Computed values

## LaOBr (lanthanum oxybromide) [P4/nmm]
HSE06 results
magnetic moment per atom: 0.00 μB/atom

## PbGe₃Se₄ [R3m]
r2SCAN+rVV10 results
calculated density: 6.01 g/cm^3
signed distance to the hull of all other phases (positive above): 77 meV per atom
cohesion energy: 3.54 eV per atom

## NdNiAl [P-62m], pair: Al Ni
PET-OMat scaled to r2SCAN, in a cluster expansion on structures that the potential relaxed and DFT didn't results
antisite defect fraction xAS(1000 K) from a DFT-scaled MLFF cluster expansion: 0.1 %
DFT-scaled ordering energy (ML potential cluster expansion): 162 meV per atom

## NbInO₃ [I4₁md], spin-restricted
HSE06 results
volume per atom: 15.0 Å³/atom

## V₅B₆ [Cmmm], compare: mixture
PBEsol against the same mixture relaxed again results
PBEsol decomposition energy ΔE_decomp (compound minus competing-phase mixture): 5 meV per atom

## Rh₇Te₁₀ [P1̄]
r2SCAN+rVV10 results
volume per atom: 22.3 Å³/atom

## Ti₆CO₂ (101̄1) [P3̄1m]
PBEsol results
E_surf: 2.22 J m⁻²

## Au₂CaP₄ [Fddd]
the study of doping limits (r2SCAN, against HSE06's band edges) results
n-type doping limit below the CBM: -0.20 eV

## Sc3TaN4 [Pm-3m]
r²SCAN results
shear modulus of elasticity: 191 GPa
Young's modulus E: 457 GPa

## Sr3CaTi4O12 [C2], (31-1) surface
r²SCAN results
E_surf: 1.23 J m⁻²

## IrBa₆O₂ [C2/m]
r²SCAN results
remark: the magnetic order is undecided
highest magnetic moment on any atom: 0.02 μ_B
magnetisation μ0M: 0.02 T
abs((N_↑ − N_↓)/(N_↑ + N_↓)) at EF: 26 %

## In₂AgPSe₂ [I4̄m2]
r2SCAN+rVV10 results
elongation of the equilibrium crystal shape: 1
flatness of the equilibrium crystal shape: 1.88
fractional area of the dominant set of symmetry-equivalent faces on the Wulff polyhedron: 36 %
mean surface energy of the equilibrium morphology: 0.51 J m⁻²
formation energy E_f of 5 nm NPs: -0.323 eV per atom
equilibrium morphology sphericity: 0.86

## Al₂MgSe₄ [R3̄m]
G0W0@r2SCAN (with r2SCAN's spin-orbit coupling added) results
calculated lowest direct energy gap at the G0W0 level including spin–orbit interaction: 2.90 eV
calculated difference between the direct and fundamental band gaps (G0W0+SOC): 0.00 eV

## Sb₃Se₄ [C2/m]
r2SCAN+D4 results
formation energy per atom: -0.18 eV per atom

## ThTi7O16 [P1], (010) surface
r²SCAN results
E_surf: 1.01 J m⁻²

## β-zirconium diantimonide
r²SCAN results
calculated density: 7.63 g/cm^3
signed distance to the hull of all other phases (positive above): 7 meV per atom
cohesion energy: 4.22 eV per atom
total density of states (TDOS) at EF: 0.18 per eV per atom

## PrPdSnH2 [P63/mmc], neutral Pr vacancy
r²SCAN results
remark: 4f moments left out
vacancy-induced Δμ_tot: 0.00 μ_B

## GaInMgTe₄ [I4̄]
r2SCAN+rVV10 results
formation energy per atom: -0.59 eV per atom

## Be₂HgTe₃ [Cc]
G0W0@r2SCAN (with r2SCAN's spin-orbit coupling added) results
calculated lowest direct energy gap at the G0W0 level including spin–orbit interaction: 2.33 eV
calculated difference between the direct and fundamental band gaps (G0W0+SOC): 0.17 eV

## CsAu3Ga2 [Pnma], (011) surface
r²SCAN results
work function Φ: 3.02 eV

## sulvanite-type copper tantalum selenide [P4̄3m]
r2SCANh results
formation energy per atom: -0.66 eV per atom

## TiS₃ (titanium trisulfide) [P2₁/m], spin-restricted
r2SCAN+rVV10 results
formation energy per atom: -1.16 eV per atom

## Sn₂Na₂Se₃ [P2₁/c]
HSE06 results
calculated electronic band gap: 1.57 eV

## RuInO₄ [P2₁/c], point defect Va_{O}[0], oxygen-rich environment
r²SCAN results
energy of formation: 2.89 eV